Within scalar-relativistic CCSD(T), the Sr–Pb pair (neutral atoms, isolated) (lowest electronic state found, relative to the separate atoms) (remark: not checked against measurements; lacks spin-orbit coupling, which matters here) is found to have an interaction potential at an internuclear distance of 1.1 Å of 188.6 eV, an interaction potential at an internuclear distance of 1.2 Å of 127.4 eV, an interaction potential at an internuclear distance of 1.3 Å of 87.60 eV, an interaction potential at an internuclear distance of 1.4 Å of 60.99 eV, an interaction potential at an internuclear distance of 1.5 Å of 42.81 eV and an interaction potential at an internuclear distance of 1.6 Å of 30.21 eV.
the loss of one H atom from adsorbed CH3C(C)C(CH3)O to the Ru(0001) surface, leaving CH3C(C)C(CH2)O* and H* was studied in optB88-vdW//rev-vdW-DF2 (remark: the same calculation in rev-vdW-DF2 missed its lab check), where its transition-state energy relative to the adsorbed reactant equals 0.70 eV.
Within rev-vdW-DF2//r2SCAN+rVV10, the reaction Al* + BF3(g) → [1 B in Al's place]* + AlF3(g) at a top Al atom (originally bonded to 3 O) on bare amorphous Al2O3 (1.11 nm² cell) (remark: not checked against measurements; one patch of a glass that a learned potential made) is found to have a ΔE_conv of -0.35 eV.
Within transition-state theory on rev-vdW-DF2//r2SCAN+rVV10, MoF6 adsorbed on a full inhibitor layer of bis(dimethylamino)dimethylsilane (bound by SiMe2(NMe2)2 → SiC4H12N* + C2H6N*; 1.3 per nm²), less one molecule per cell, on clean W(110) (1.48 nm² cell) (remark: not checked against measurements; with estimated vibrations) is found to have an Arrhenius activation energy Ea,des for desorption of the intact molecule, T = 400 °C of 2.97 eV, a log10 k_des (k_des in s⁻¹) for desorption of the intact molecule at 250 °C of -12.1, a log10 k_des (k_des in s⁻¹) for desorption of the intact molecule at 400 °C of -5.7 and a log10 k_des (k_des in s⁻¹) for desorption of the intact molecule at 550 °C of -1.6.
the gas-phase reaction BH2(OiPr) → BH + iPrOH was studied in ωB97M(2)//PBE0-D3(BJ) (remark: not checked against measurements; the saddle lies below the separated products), where its one-step enthalpic barrier at 298 K equals 461.8 kJ mol⁻¹.
Within DD-PBE0, an interstitial N2 molecule in amorphous In-Ga oxide (In:Ga = 1:5) (mean over sites beside voids, Fermi level at the conduction band minimum, against N2 gas) (remark: a learned potential made the glass; not checked against measurements; without dispersion) is found to have an energy of formation for charge state 0 of 1.32 eV.
A B atom occupying an As lattice site in AlAs (charge -2, no free-carrier scattering, 1e20 defects/cm³, 300 K, relaxation-time approximation) was studied in r2SCAN + T-matrix and Boltzmann transport (remark: this method missed its lab check on dopants that give free carriers; the defect's scattering is probably a little low), where its 50% accumulation frequency of the lattice thermal conductivity equals 1.9 THz and its phonon mean free path at 50% cumulative thermal conductivity equals 370 nm.
The reaction SiHCl3(g) → SiCl3* + H* (dissociative adsorption) at two bonded surface atoms (bare Si and bare Si) on otherwise hydrogen-terminated Si(110) surface (1.25 nm² cell) was studied in r2SCAN+rVV10, where its product-state bond length of the newly formed Si–Si bond equals 2.39 Å and its bond distance of the new H-Si bond in the product state equals 1.49 Å.
Within transition-state theory on rev-vdW-DF2//r2SCAN+rVV10, the reaction Ru(tmm)(CO)3 → Ru(tmm)(CO)2* + CO (Ru(tmm)(CO)3 = tricarbonyl(trimethylenemethane)ruthenium) at a full inhibitor layer of aniline (bound by aniline + OH* → C6H6N* + H2O; 2.7 per nm²), less one molecule per cell, on a-TiO2 slab with 4.1 surface OH per nm² (1.46 nm² cell, gas at 10 Pa) (remark: not checked against measurements; an unconfirmed saddle; one patch of a glass that a learned potential made; with estimated vibrations) is found to have a log10 of the surface reaction rate constant relative to the adsorbed state, k in s⁻¹, T = 250 °C of -2.6.
A Pd atom occupying a Hf lattice site in monoclinic HfO2 was studied in DFT (r2SCAN) (remark: the spin is unsure), where its N_unpaired (q = 0) equals 0.0, its N_unpaired (q = -1) equals 1, its N_unpaired (q = -2) equals 0.0, its N_unpaired (q = -3) equals 1, its N_unpaired (q = -4) equals 0.0 and its m_loc(Pd), q = -1, PAW-sphere projection equals 0.64 μ_B.
Within PBEsol (partly with r2SCAN force constants) + T-matrix and Boltzmann transport, Ge on Mg's site in MgO (space group Fm-3m) (charge +2, no free-carrier scattering, 1e20 defects/cm³) (remark: the same calculation in r2SCAN missed its lab check on dopants that give free carriers; the defect's scattering is probably a little low) is found to have a reduction in lattice thermal conductivity at 300 K of 22 % and an added lattice thermal resistivity Δ(1/κL) at 300 K of 5.3 m K/kW.
Within DFT (r2SCAN), complex of one oxygen vacancy and 2 fluorine atoms near the a-HfO2/a-InGaZn4O7 interface (2.7 Å into the amorphous InGaZn4O7 from interface 1) (remark: one site in one model; shallow levels aren't counted; includes a wider rearrangement of the stack) is found to have a stable charge q between the valence and conduction band edges of a-InGaZn4O7 of 0.00 e.